Computed values

Within PET-MAD-S 1.6 (machine-learned potential), CsGaPH (space group P3m1, no. 156) is found to have a min. optical phonon freq. at Γ (imag. as negative) of 71.67 cm-1.
MgBi$_{2}$O$_{6}$ (space group C2/m, no. 12) was studied in PBEsol, where its min. optical phonon freq. at Γ (imag. as negative) equals -114.4 cm-1.
Within PET-OMAD-S+D3(BJ) (machine-learned potential), AgAuCl4 (space group C2/c) (-2% biaxial strain in the (001) plane) is found to have a min. optical phonon freq. at Γ (imag. as negative) of 28.15 cm-1.
Within PBEsol, GeI$_6$SbTl (space group P312) is found to have a min. optical phonon freq. at Γ (imag. as negative) of 13.94 cm-1, a ⟨ε$_{∞}$⟩ of 7.135 and a long-wavelength index of refraction (isotropic average) of 2.671.
TlSeS (space group P2$_{1}$/c, no. 14) was studied in r2SCAN, where its min. optical phonon freq. at Γ (imag. as negative) equals 27.52 cm-1.
Within r2SCAN, AlB$_{3}$N$_{4}$ (space group P-4m2, no. 115) (at 6 GPa) is found to have a min. optical phonon freq. at Γ (imag. as negative) of 295.7 cm-1, a direction-averaged lattice contribution to the thermal conductivity at 300 K of 254.3 W/(m·K), an in-plane (⊥ c) lattice thermal conductivity at 300 K of 297.4 W/(m·K), a κ$_{L}$,c(300 K) of 167.9 W/(m·K) and a directionally averaged lattice thermal conductivity at 300 K without isotope scattering of 285.8 W/(m·K).
Ag4CuAu3P4 (space group I-42m) was studied in MACE-MPA-0 (machine-learned potential), where its min. optical phonon freq. at Γ (imag. as negative) equals -25.48 cm-1.
Within PET-MAD-S 1.6 (machine-learned potential), GaAlB$_{2}$P$_{4}$ (space group Amm2, no. 38) (-1% biaxial strain in the (001) plane) is found to have a min. optical phonon freq. at Γ (imag. as negative) of 118.3 cm-1.
SrCdIn$_{2}$Ge (space group I4mm, no. 107) was studied in SevenNet-l3i5 (machine-learned potential) (remark: doubtful: it relaxed to a cell whose proportions differ from the given one's by over 8%), where its min. optical phonon freq. at Γ (imag. as negative) equals 28.75 cm-1.
tin sesquioxide (Sn$_{2}$O$_{3}$) (space group P2$_{1}$/c, no. 14) (-2.25% biaxial strain in the (001) plane, other dimensions held) was studied in PBEsol, where its min. optical phonon freq. at Γ (imag. as negative) equals 64.10 cm-1, its ⟨ε$_{∞}$⟩ equals 6.840 and its long-wavelength index of refraction (isotropic average) equals 2.615.
ordered Sn$_{0.5}$Ge$_{1.5}$C (space group Cm, no. 8) (at 8 GPa) was studied in SevenNet-0 (machine-learned potential) (remark: doubtful: it relaxed to a cell whose proportions differ from the given one's by over 8%), where its min. optical phonon freq. at Γ (imag. as negative) equals 63.84 cm-1.
Within MACE-MPA-0 (machine-learned potential), Ti$_{2}$TaZrN$_{4}$ (space group I4/mmm, no. 139) is found to have a min. optical phonon freq. at Γ (imag. as negative) of 71.95 cm-1.
ordered SrS$_{0.2}$Se$_{0.8}$ (space group I4/mmm, no. 139) (at 3 GPa) was studied in PBEsol, where its min. optical phonon freq. at Γ (imag. as negative) equals 41.72 cm-1, its ⟨ε$_{∞}$⟩ equals 5.452, its long-wavelength index of refraction (isotropic average) equals 2.335 and its birefringence Δn (n$_{e}$ − n$_{o}$) equals -0.003.
Zr$_{3}$Sc$_{2}$Zn (space group P4/mmm, no. 123) was studied in PET-OMAD-S (machine-learned potential), where its min. optical phonon freq. at Γ (imag. as negative) equals 73.05 cm-1.
Ti$_{2}$Pt$_{2}$Ni$_{2}$InAl (space group P-4m2, no. 115) was studied in SevenNet-0 (machine-learned potential), where its min. optical phonon freq. at Γ (imag. as negative) equals -52.60 cm-1.
Ta$_{5}$NbC$_{3}$ (space group P3m1, no. 156) was studied in PBEsol, where its min. optical phonon freq. at Γ (imag. as negative) equals 59.04 cm-1, its phonon contribution to the basal-plane electrical resistivity at 300 K equals 17.71 μΩ·cm, its c-axis resistivity due to electron-phonon scattering at 300 K equals 15.41 μΩ·cm, its dimensionless electron–phonon coupling λ$_{el}$-ph equals 0.181 and its electronic mean free path ℓ at 300 K equals 16.62 nm.
NbAg$_{2}$ (space group P6/mmm, no. 191) (at 12 GPa) was studied in PBEsol, where its min. optical phonon freq. at Γ (imag. as negative) equals 62.57 cm-1.
Within PBEsol, CsCuC$_{2}$ (space group P4$_{2}$/mmc, no. 131) (remark: doubtful: two programs disagree under PBEsol) is found to have a min. optical phonon freq. at Γ (imag. as negative) of 28.47 cm-1.
Within r2SCAN, Ag$_{5}$Sn (space group P-62m, no. 189) (+1% biaxial strain in the (0001) plane) is found to have a min. optical phonon freq. at Γ (imag. as negative) of 63.48 cm-1.
HfZr$_{2}$Ni (space group P4/mmm, no. 123) (on the lattice of HfZr2Pd) was studied in SevenNet-0 (machine-learned potential), where its min. optical phonon freq. at Γ (imag. as negative) equals 66.63 cm-1.
Within r2SCAN, chromium(III) sulfide (Cr$_{2}$S$_{3}$) (space group R-3c, no. 167) is found to have a min. optical phonon freq. at Γ (imag. as negative) of 171.1 cm-1.
Within HSE06, TiIn$_{3}$ (space group I4/mmm, no. 139) is found to have a min. optical phonon freq. at Γ (imag. as negative) of 80.07 cm-1.
K$_{2}$ScSbTe$_{3}$S (space group Pm, no. 6) (-1.2% uniaxial strain along [001]) was studied in PBEsol, where its min. optical phonon freq. at Γ (imag. as negative) equals 45.12 cm-1, its ⟨ε$_{∞}$⟩ equals 9.755 and its long-wavelength index of refraction (isotropic average) equals 3.123.
Within rVV10, 1T-VS2 (space group P-3m1) (+3.38% shear strain between [11-20] and [0001]) is found to have a min. optical phonon freq. at Γ (imag. as negative) of 172.9 cm-1.
MnCoPtNi (space group Pmmm, no. 47) (-0.75% biaxial strain in the (001) plane) was studied in PBEsol, where its min. optical phonon freq. at Γ (imag. as negative) equals 153.8 cm-1.
In$_{4}$Bi (space group P-3m1, no. 164) (+0.8% uniaxial strain along [1-100]) was studied in PBEsol, where its min. optical phonon freq. at Γ (imag. as negative) equals 19.87 cm-1.
CsAgPo (space group P4/nmm) was studied in CAM-B3LYP+SOC, where its min. optical phonon freq. at Γ (imag. as negative) equals 22.72 cm-1.
Ba$_{2}$SrNa (space group P4mm, no. 99) was studied in PBEsol, where its min. optical phonon freq. at Γ (imag. as negative) equals 47.39 cm-1.
titanium carbide (TiC) (space group P-6m2, no. 187) was studied in LDA, where its min. optical phonon freq. at Γ (imag. as negative) equals 253.6 cm-1.
magnesium telluromolybdate (MgMoTeO$_{6}$) (space group P312, no. 149) was studied in LDA+U, where its min. optical phonon freq. at Γ (imag. as negative) equals -126.0 cm-1.
LaYSc$_{2}$Au$_{4}$Al$_{4}$ (space group C2/m, no. 12) was studied in PET-OMAD-S (machine-learned potential), where its min. optical phonon freq. at Γ (imag. as negative) equals 50.27 cm-1.
Within PBEsol, YWN3 (space group R3c) (-3% uniaxial strain along [11-20], other dimensions held) is found to have a min. optical phonon freq. at Γ (imag. as negative) of 113.3 cm-1, a ⟨ε$_{∞}$⟩ of 13.57 and a long-wavelength index of refraction (isotropic average) of 3.683.